Calculated properties

r²SCAN run on Er4Mg3Si2 (P2/m), (10-2) surface finished: work function = 3.09 eV